[r2SCAN] TiMoNi6 in Pmm2: field gradient Vzz (Ti) = 1.41 ×10²¹ V/m², field gradient's asymmetry (Ti) = 0.00, quadrupole coupling size (Ti) = 8.42 MHz, highest NQR line (Ti) = 1.81 MHz, field gradient Vzz (Mo) = 2.95 ×10²¹ V/m², field gradient's asymmetry (Mo) = 0.29
[r2SCAN+rVV10] ZrGeTe₃Se in Cmc2₁: mean electron effective mass = 0.35 m_e
[r2SCAN+rVV10] VOF3 in P212121: mean Bader charge (V) = 2.48 e, mean Bader charge (O) = -0.78 e, mean Bader charge (F) = -0.57 e
[r2SCAN] FeRh₉Ga₂ in P4/mmm: calculated band gap = 0.00 eV
[HSE06] SrV(PO₄)₂ in P-1: calculated least direct gap = 3.26 eV
[r2SCAN] Na₂CuAsS₄ in I-4: volume = 22.1 Å³/atom
[r2SCAN+rVV10] Zr2TeSe2 in Immm: width of hyperbolic range = 0.34 eV, mean interband ε2 from 800 to 2500 nm = 6.4
[r2SCAN] Sc₄Hf₃O₁₂ in P1: cohesive energy with spin-orbit coupling = 7.40 eV/atom
[r2SCAN] CaPt₂O₄ in P4₂/mmc: permittivity at 633 nm (ε1) = -1.5, permittivity at 633 nm (ε2) = 2.8
[r2SCAN] Zr₃Zn₂Ga in Cmmm: mean interband ε2 from 800 to 2500 nm = 37
[r2SCAN] ScTiGe in P-62m: mean Bader basin volume (Sc) = 12.3 Å³, mean Bader basin volume (Ti) = 14.7 Å³, mean Bader basin volume (Ge) = 28.9 Å³
[r2SCAN] Tl2Pb2OsO6 in C2/m, 189Os Mössbauer spectrum: isomer shift against a source of ¹⁸⁹Ir (Os) = -0.65 mm/s
[r2SCAN] ZrTaMn₂Ir₂Al₂ in P-4m2: nearest neighbours (Ir–Al) = 2.68 Å, nearest neighbours (Ta–Ir) = 2.68 Å, nearest neighbours (Mn–Al) = 2.69 Å, nearest neighbours (Ta–Mn) = 2.69 Å, nearest neighbours (Zr–Mn) = 2.75 Å
[r2SCAN] TaV₁₄Mo in Cmmm: quadrupole coupling size (Mo) = 0.784 MHz, highest NQR line (Mo) = 0.216 MHz
[r2SCAN+rVV10] Y(NH₃)₅(BH₄)₃ in P6₃: formation energy = -0.37 eV/atom
[r2SCAN] Pa₂Fe₂Ge₂C in C2/m: net magnetic moment = 0.00 μB/atom
[r2SCAN] ScMgCuGa in F-43m: interband ε2 (0.5 eV) = 15, interband ε2 (0.75 eV) = 18, interband ε2 (1 eV) = 31, interband ε2 (1.25 eV) = 32, interband ε2 (1.5 eV) = 18, interband ε2 (2 eV) = 11
[r2SCAN] Zr2NbBi in P4/mmm: quadrupole coupling size (Nb) = 93.0 MHz, highest NQR line (Nb) = 15.5 MHz, field gradient Vzz (Bi) = 14.2 ×10²¹ V/m², field gradient's asymmetry (Bi) = 0.00, quadrupole coupling size (Bi) = 145 MHz, highest NQR line (Bi) = 24.1 MHz
[r2SCAN+rVV10 shifted to the HSE06 gap] Tl₂PbSiTe₄ in I-42m: refractive index at long wavelengths = 3.44, electronic permittivity = 11.9, refractive index at 589 nm = 4.59, birefringence at long wavelengths = 0.319, birefringence at 589 nm = 1.010, onset of direct absorption at 1 per μm = 1.41 eV
[r2SCAN] La₅Pd₂Pt₅ in C2/m: volume = 23.9 Å³/atom
[r2SCAN] Sr₂Cu₄GeSb₃ in P-4m2: interband ε2 (0.5 eV) = 82, interband ε2 (0.75 eV) = 29, interband ε2 (1 eV) = 20, interband ε2 (1.25 eV) = 12, interband ε2 (1.5 eV) = 7.5, interband ε2 (2 eV) = 7.4
[r2SCAN+rVV10] La₃AuN in Cmcm: width of hyperbolic range = 0.00 eV, mean interband ε2 from 800 to 2500 nm = 31
[r2SCAN] Sr₂MgAu in R3m: mean Bader charge (Sr) = 0.97 e, mean Bader charge (Mg) = 0.94 e, mean Bader charge (Au) = -2.88 e
[r2SCAN] SmCoSi₃ in I4mm (remark: metallic, and in good metals electrons carry most of the heat): bulk over shear modulus = 1.65, longitudinal sound speed = 6.16 km/s, transverse sound speed = 3.57 km/s, mean sound speed = 3.96 km/s, Debye temperature = 469 K, minimum lattice thermal conductivity = 1.2 W/(m K)